Formula & Space group & System & Functional & Remark & Result \\
\hline
Na7Re2N7 & P-1 & no spin & r²SCAN & - & enthalpy of formation -0.4 eV/atom \\
Fe$_{2}$Ir$_{2}$Al & I4/mmm, No. 139 & - & PBE with spin-orbit coupling in second variation & - & PBE orbital magnetic moment of the most magnetic atom 0.043 μ_B \\
Ca$_{2}$Co$_{3}$Ni$_{3}$B$_{4}$ & P6/mmm, No. 191 & - & r²SCAN & - & net magnetic moment μ 0.0 μB per atom \\
CuCdPS$_{4}$ & Pna2$_{1}$, No. 33 & - & r²SCAN & - & cell volume per atom 21 Å^3/atom \\
Ba$_{2}$NiO$_{3}$ & Cmcm, No. 63 & - & PBE+U & - & net magnetic moment μ 0.0 μB per atom \\
ZnMnTaVO$_{6}$ & R3, No. 146 & - & r²SCAN & - & ρ 6.88 g/cm³; cohesive energy per atom 5.88 eV/atom \\
6H-SrIrO3 & C2/c & - & r²SCAN & - & ρ 8.57 g/cm³; signed distance to the hull of all other phases (positive above) 37 meV atom⁻¹; cohesive energy per atom 5.30 eV/atom \\
NiSeI & P3m1, No. 156 & - & r2SCAN+rVV10 & - & cell volume per atom 23 Å^3/atom \\
SmZn$_{3}$N$_{3}$ & R3m, No. 160 & - & r²SCAN & - & ρ 7.23 g/cm³; signed distance to the hull of all other phases (positive above) -28 meV atom⁻¹ \\
YRuO3 & Pnma & - & r2SCAN+rVV10 & - & net magnetic moment μ 0.0 μB per atom \\
CrBr$_{2}$F$_{2}$ & Cmmm, No. 65 & - & r2SCAN+rVV10 & - & ρ 4.25 g/cm³; signed distance to the hull of all other phases (positive above) 116 meV atom⁻¹; cohesive energy per atom 3.54 eV/atom \\
KCuMn$_{3}$Se$_{4}$ & Cmme, No. 67 & - & r²SCAN & - & calculated bandgap 1.4 eV \\
rock-salt HoS & - & - & r²SCAN & - & enthalpy of formation -2.3 eV/atom \\
Rb2Os2Mo6O27 & P-1 & - & r2SCAN+U & - & enthalpy of formation -1.8 eV/atom \\
Ta$_{2}$Pb$_{13}$Sn$_{2}$Se$_{3}$ & P$\bar{6}$m2, No. 187 & - & r²SCAN & - & enthalpy of formation -0.2 eV/atom \\
Ca$_{3}$CoO$_{5}$ & P4/ncc, No. 130 & - & r2SCAN+U & - & net magnetic moment μ 0.0 μB per atom \\
TlSe-type InGaTe$_{2}$ & I4/mcm, No. 140 & compare: elements & RPBE & - & volume calculated with the RPBE functional 33.65 Å^3/atom; ΔE$_{f}$ (RPBE) -0.311 eV/atom \\
LiSrMgN$_{2}$ & P3m1, No. 156 & - & r2SCAN+rVV10 & - & cell volume per atom 14 Å^3/atom \\
Cs$_{2}$WZn$_{2}$As$_{4}$ & P4$_{2}$/mcm, No. 132 & - & r2SCAN+rVV10 & - & calculated minimum direct energy gap 0.88 eV \\
dolomite-type MgCd(CO$_{3}$)$_{2}$ & - & - & r²SCAN & - & enthalpy of formation -1.9 eV/atom \\
Na$_{3}$Lu$_{2}$Nb$_{3}$O$_{12}$ & Ia$\bar{3}$d, No. 230 & - & HSE & - & calculated bandgap 6.1 eV \\
ScCoGa & Pnma, No. 62 & - & r²SCAN & - & calculated bandgap 0.0 eV \\
Na2Cu2Si2O7 & C2 & - & r²SCAN & the magnetic order is undecided & largest local moment 0.68 μ_B; saturation magnetization 0.15 T; energy by which FM order is favored over the best competing order -0.1 meV per magnetic atom \\
WSeS & Pnma, No. 62 & - & r2SCAN+rVV10 & - & ρ 8.24 g/cm³; cohesive energy per atom 5.48 eV/atom \\
VCl2·H2O & Cmcm & - & r2SCAN+rVV10 & - & enthalpy of formation -1.4 eV/atom \\
BaSr$_{3}$SiI$_{4}$ & C2/m, No. 12 & - & HSE & - & calculated minimum direct energy gap 0.78 eV \\
SnO & Pmn2$_{1}$, No. 31 & - & DD-r2SCANH with spin-orbit coupling & - & E$_{g}$^dir − E$_{g}$ (DD-r2SCANH) 0.69 eV \\
Li2Lu4O7 & C2/c & - & r²SCAN & - & ρ 8.34 g/cm³; signed distance to the hull of all other phases (positive above) 15 meV atom⁻¹; cohesive energy per atom 6.53 eV/atom \\
WOF$_{3}$ & C2, No. 5 & - & r2SCAN+U+rVV10 & - & calculated minimum direct energy gap 1.39 eV \\
TaFe$_{2}$Co & F$\bar{4}$3m, No. 216 & - & r²SCAN & - & net magnetic moment μ 1.5 μB per atom \\
NaVN2 & Pna21 & - & a learned potential & - & MLIP-relaxed energy of the most stable alternative polymorph from a structure search relative to the MLIP-relaxed crystal -61 meV atom⁻¹ \\
K$_{2}$Fe$_{3}$U$_{2}$O$_{10}$ & P1, No. 1 & - & r2SCAN+U & - & calculated bandgap 1.9 eV \\